Calculated properties

Q: What does r²SCAN give for B_C at the Si-core Lomer edge dislocation in SiC [F-43m] (Burgers vector 1/2⟨110⟩, line along ⟨110⟩, glide plane (001), core structure: 5/7 ring, one defect per 12.3 Å of line) (remark: not checked against measurements; the crystal between the cell's cores is strongly sheared)?
A: The transition level above the bulk valence band (0/-1, at the core) is 0.75 eV, the transition level above the bulk valence band (+1/0, in the bulk) is 0.03 eV and the transition level above the bulk valence band (0/-1, in the bulk) is 0.42 eV.

Task: estimate the r²SCAN result for the germanium vacancy at the 90° Shockley partial dislocation core in Ge [Fd-3m] (Burgers vector 1/6⟨112⟩, line along ⟨110⟩, glide plane (111), core structure: glide set, with the single-period reconstruction, one defect per 16.1 Å of line) (remark: not checked against measurements).
Answer: transition level above the bulk valence band (0/-1, at the core) 0.18 eV, transition level above the bulk valence band (0/-1, in the bulk) 0.12 eV and transition level above the bulk valence band (-1/-2, in the bulk) 0.20 eV

Q: What does HSE06 on r²SCAN geometries give for the Ga vacancy at the Ga core of the perfect 60° dislocation in GaAs [F-43m] (Burgers vector 1/2⟨110⟩, line along ⟨110⟩, glide plane (111), core structure: glide set, with a 5/7 ring and a single period, one defect per 16.0 Å of line) (remark: not checked against measurements; includes the potential of a charged line, which depends on the cell)?
A: The transition level above the bulk valence band (0/-1, at the core) is 0.40 eV.

Q: What does r²SCAN give for N interstitial at a threading edge dislocation in AlN [P6₃mc] (Burgers vector 1/3⟨11-20⟩, line along [0001], glide plane (1-100), core structure: 4 ring, one defect per 10.0 Å of line) (remark: not checked against measurements)?
A: The transition level above the bulk valence band (-1/-3, in the bulk) is 4.38 eV.

Task: estimate the HSE06 on r²SCAN geometries result for substitutional Zn on the Ga site at the Ga core of a Lomer dislocation in GaP [F-43m] (Burgers vector 1/2⟨110⟩, line along ⟨110⟩, glide plane (001), core structure: 5/7 ring, one defect per 15.4 Å of line) (remark: not checked against measurements; includes the potential of a charged line, which depends on the cell; the crystal between the cell's cores is strongly sheared).
Answer: transition level above the bulk valence band (+1/-1, at the core) 0.77 eV